Calculated properties

* cubic Fe4N [Pm-3m]: LDA modulus of rigidity (Hill average) 121.8 GPa, Young's modulus E in the Hill approximation 318.5 GPa, elastic stiffness c11 457.1 GPa, elastic stiffness c12 184.8 GPa, elastic stiffness c44 113.1 GPa, largest local magnetic moment (spin contribution) 2.818 μ_B [experimental value: Young's modulus = 159 GPa (γ'), ordered moment = 2.98 μB (E2_1 cubic, for Fe, 1a site)]
* B2 MnNi [Pm-3m]: CHGNet 0.3.0 (machine-learned potential) modulus of rigidity (Hill average) 26.74 GPa, Young's modulus E in the Hill approximation 75.52 GPa, elastic stiffness c11 159.5 GPa, elastic stiffness c12 135.4 GPa, elastic stiffness c44 45.12 GPa, Poisson's ratio (Voigt–Reuss–Hill average) 0.412
* trigonal Ga2AlSbAs2 [P3m1]: PBE modulus of rigidity (Hill average) 32.80 GPa, Young's modulus E in the Hill approximation 81.96 GPa, elastic stiffness c11 99.99 GPa, elastic stiffness c12 34.08 GPa, elastic stiffness c13 26.48 GPa, elastic stiffness c33 116.6 GPa
* orthorhombic CdHgBe3Se5 [Imm2]: PET-MAD-S 1.6 (machine-learned potential) modulus of rigidity (Hill average) 32.20 GPa, Young's modulus E in the Hill approximation 82.59 GPa, Poisson's ratio (Voigt–Reuss–Hill average) 0.282, polycrystalline longitudinal elastic wave velocity vl 4.321 km/s, polycrystalline transverse sound velocity 2.379 km/s, θD from elastic constants 284.1 K
* tetragonal GaAlPSb [I-4m2]: PET-OMAD-S (machine-learned potential) modulus of rigidity (Hill average) 33.36 GPa, Young's modulus E in the Hill approximation 85.08 GPa, highest phonon frequency at q = 0 for the cell used in the calculation 379.8 cm⁻¹, energy relative to the ordered Pmm2 structure -0.974 meV/atom, Poisson's ratio (Voigt–Reuss–Hill average) 0.275, theoretical Vickers hardness (Hv, empirical model) 5.038 GPa
* monoclinic CaHfNi4Si4 [C2/m]: PET-OMat-S (machine-learned potential) modulus of rigidity (Hill average) 63.03 GPa, Young's modulus E in the Hill approximation 164.5 GPa
* trigonal Sr2SbCl [P3m1]: PET-OMat-S (machine-learned potential) modulus of rigidity (Hill average) 7.23 GPa, Young's modulus E in the Hill approximation 19.62 GPa, elastic stiffness c11 38.10 GPa, elastic stiffness c12 15.21 GPa, elastic stiffness c13 15.08 GPa, elastic stiffness c33 37.80 GPa
* tetragonal La3Si2N3O4 [I-4m2]: SevenNet-0 (machine-learned potential) modulus of rigidity (Hill average) 93.92 GPa, Young's modulus E in the Hill approximation 239.5 GPa, elastic stiffness c11 293.1 GPa, elastic stiffness c12 174.6 GPa, elastic stiffness c13 126.6 GPa, elastic stiffness c33 205.1 GPa
* monoclinic Ir4Ni4Ge3Si5 [Pm]: MACE-MPA-0 (machine-learned potential) modulus of rigidity (Hill average) 73.36 GPa, Young's modulus E in the Hill approximation 192.0 GPa
* Al2SeS [Pmn21]: SevenNet-0 (machine-learned potential) modulus of rigidity (Hill average) 11.24 GPa, Young's modulus E in the Hill approximation 28.03 GPa, Poisson's ratio (Voigt–Reuss–Hill average) 0.247, polycrystalline longitudinal elastic wave velocity vl 3.496 km/s, polycrystalline transverse sound velocity 2.027 km/s, θD from elastic constants 228.9 K
* MgSiAs2 [P3m1]: PET-OMAD-S (machine-learned potential) modulus of rigidity (Hill average) 16.91 GPa, Young's modulus E in the Hill approximation 45.70 GPa, elastic stiffness c11 65.05 GPa, elastic stiffness c12 46.24 GPa, elastic stiffness c13 33.07 GPa, elastic stiffness c33 109.9 GPa
* orthorhombic In3PAs2 [Imm2]: PET-OMAD-S (machine-learned potential) modulus of rigidity (Hill average) 27.09 GPa, Young's modulus E in the Hill approximation 70.04 GPa, Poisson's ratio (Voigt–Reuss–Hill average) 0.292, theoretical Vickers hardness (Hv, empirical model) 4.091 GPa, polycrystalline longitudinal elastic wave velocity vl 4.162 km/s, polycrystalline transverse sound velocity 2.254 km/s
* Ca3PbO [Pm-3m], on the lattice of Ba3PbO: PBEsol (remark: doubtful) modulus of rigidity (Hill average) 12.22 GPa, Young's modulus E in the Hill approximation 22.64 GPa, elastic stiffness c11 12.05 GPa, elastic stiffness c12 3.84 GPa, elastic stiffness c44 24.33 GPa, Poisson's ratio (Voigt–Reuss–Hill average) -0.074
* orthorhombic Pb3SnSe4 [Cmmm]: LDA modulus of rigidity (Hill average) 34.30 GPa, Young's modulus E in the Hill approximation 86.27 GPa, Poisson's ratio (Voigt–Reuss–Hill average) 0.258, polycrystalline longitudinal elastic wave velocity vl 3.574 km/s, polycrystalline transverse sound velocity 2.042 km/s, θD from elastic constants 226.2 K
* rhombohedral Fe2CoPd [R3m]: EAM (force field) modulus of rigidity (Hill average) 48.36 GPa, Young's modulus E in the Hill approximation 130.8 GPa, elastic stiffness c11 240.1 GPa, elastic stiffness c12 114.4 GPa, elastic stiffness c13 89.70 GPa, elastic stiffness c33 257.1 GPa
* rhombohedral RuFe3Si4 [R3]: PET-OMat-S (machine-learned potential) modulus of rigidity (Hill average) 117.3 GPa, Young's modulus E in the Hill approximation 296.3 GPa, elastic stiffness c11 365.2 GPa, elastic stiffness c12 128.2 GPa, elastic stiffness c13 122.4 GPa, elastic stiffness c33 402.8 GPa
* monoclinic MnFeAlSb [P2_1]: SevenNet-0 (machine-learned potential) modulus of rigidity (Hill average) 37.10 GPa, Young's modulus E in the Hill approximation 99.16 GPa
* monoclinic HfMoO4 [Pc]: MACE-MPA-0 (machine-learned potential) modulus of rigidity (Hill average) 81.00 GPa, Young's modulus E in the Hill approximation 215.5 GPa, Poisson's ratio (Voigt–Reuss–Hill average) 0.331, polycrystalline longitudinal elastic wave velocity vl 6.306 km/s, polycrystalline transverse sound velocity 3.173 km/s, θD from elastic constants 467.4 K
* rhombohedral Li2TiWO6 [R3]: PET-OMAD-S (machine-learned potential) modulus of rigidity (Hill average) 68.65 GPa, Young's modulus E in the Hill approximation 172.2 GPa, elastic stiffness c11 212.7 GPa, elastic stiffness c12 56.67 GPa, elastic stiffness c13 69.02 GPa, elastic stiffness c33 238.9 GPa
* orthorhombic Ba2SrTi3O9 [Cmmm]: rigid-ion Morse (force field) modulus of rigidity (Hill average) 89.33 GPa, Young's modulus E in the Hill approximation 226.9 GPa, Poisson's ratio (Voigt–Reuss–Hill average) 0.270, polycrystalline longitudinal elastic wave velocity vl 7.040 km/s, polycrystalline transverse sound velocity 3.951 km/s, θD from elastic constants 563.0 K
* tetragonal AgCuAl4 [P4/mmm]: MACE-MPA-0 (machine-learned potential) modulus of rigidity (Hill average) 19.66 GPa, Young's modulus E in the Hill approximation 54.12 GPa, elastic stiffness c11 125.8 GPa, elastic stiffness c12 33.29 GPa, elastic stiffness c13 68.77 GPa, elastic stiffness c33 73.72 GPa
* cubic ordered Sn0.125Si0.875 [P-43m]: r2SCAN modulus of rigidity (Hill average) 60.18 GPa, Young's modulus E in the Hill approximation 146.8 GPa, elastic stiffness c11 148.7 GPa, elastic stiffness c12 56.38 GPa, elastic stiffness c44 71.89 GPa
* tetragonal IrNi [P4/mmm], on the lattice of CoNi: PBEsol modulus of rigidity (Hill average) 253.8 GPa, Young's modulus E in the Hill approximation 676.0 GPa, elastic stiffness c11 1201 GPa, elastic stiffness c12 437.8 GPa, elastic stiffness c13 521.9 GPa, elastic stiffness c33 769.1 GPa
* orthorhombic Cd3HgS2Se2 [Pmm2]: Stillinger-Weber (force field) modulus of rigidity (Hill average) 31.76 GPa, Young's modulus E in the Hill approximation 80.50 GPa, Poisson's ratio (Voigt–Reuss–Hill average) 0.268, polycrystalline longitudinal elastic wave velocity vl 4.086 km/s, polycrystalline transverse sound velocity 2.302 km/s, θD from elastic constants 256.3 K
* In3Cu5O4 [C2]: PBEsol modulus of rigidity (Hill average) 6.34 GPa, Young's modulus E in the Hill approximation 17.85 GPa, Poisson's ratio (Voigt–Reuss–Hill average) 0.408, polycrystalline longitudinal elastic wave velocity vl 2.558 km/s, polycrystalline transverse sound velocity 1.009 km/s, θD from elastic constants 134.7 K
* orthorhombic Hf2Zr2CN3 [Imm2]: PET-OMAD-S (machine-learned potential) modulus of rigidity (Hill average) 152.6 GPa, Young's modulus E in the Hill approximation 378.4 GPa
* cubic MoCoNi2 [F-43m]: EAM (force field) modulus of rigidity (Hill average) 35.71 GPa, Young's modulus E in the Hill approximation 99.46 GPa, elastic stiffness c11 160.9 GPa, elastic stiffness c12 150.9 GPa, elastic stiffness c44 96.32 GPa, Poisson's ratio (Voigt–Reuss–Hill average) 0.393
* hexagonal La2O3 [P-3m1]: vdW-DF-C09 modulus of rigidity (Hill average) 52.42 GPa, Young's modulus E in the Hill approximation 138.6 GPa, elastic stiffness c11 226.8 GPa, elastic stiffness c12 130.7 GPa, elastic stiffness c13 91.95 GPa
* CuPt-ordered GaAlAs2 [R3m]: PET-OMat-S+D3(BJ) (machine-learned potential) modulus of rigidity (Hill average) 39.91 GPa, Young's modulus E in the Hill approximation 100.6 GPa, Poisson's ratio (Voigt–Reuss–Hill average) 0.260, theoretical Vickers hardness (Hv, empirical model) 6.026 GPa, polycrystalline longitudinal elastic wave velocity vl 5.243 km/s, polycrystalline transverse sound velocity 2.986 km/s
* hexagonal Ge3Sb4 [P6_3/m]: PET-OMat-S (machine-learned potential) modulus of rigidity (Hill average) 8.59 GPa, Young's modulus E in the Hill approximation 23.17 GPa, elastic stiffness c11 31.51 GPa, elastic stiffness c12 19.54 GPa, elastic stiffness c13 21.83 GPa, elastic stiffness c33 44.41 GPa
* InGaPSb [P3m1], on the lattice of InGaAsSb: PBE modulus of rigidity (Hill average) 24.57 GPa, Young's modulus E in the Hill approximation 60.34 GPa, elastic stiffness c11 68.90 GPa, elastic stiffness c12 23.24 GPa, elastic stiffness c13 14.37 GPa, elastic stiffness c33 91.64 GPa
* orthorhombic TiO2 [Pbcn], on the lattice of GeO2: PET-OMat-S (machine-learned potential) modulus of rigidity (Hill average) 89.62 GPa, Young's modulus E in the Hill approximation 244.2 GPa, Poisson's ratio (Voigt–Reuss–Hill average) 0.362, polycrystalline longitudinal elastic wave velocity vl 9.472 km/s, polycrystalline transverse sound velocity 4.399 km/s, θD from elastic constants 695.3 K [experimental value: unstrained TiO2 (phase not stated): Young's modulus = 289.4 GPa (single crystal); unstrained TiO2 (rutile, P42/mnm): longitudinal speed of sound = 9.27 km/s (polycrystal), transverse speed of sound = 5.4 km/s (single crystal), Debye temperature = 726 K (derived from elastic constants); unstrained TiO2 (tetragonal): shear modulus = 113 GPa (polycrystal, 293 K), Poisson's ratio = 0.268 (polycrystal, 293 K)]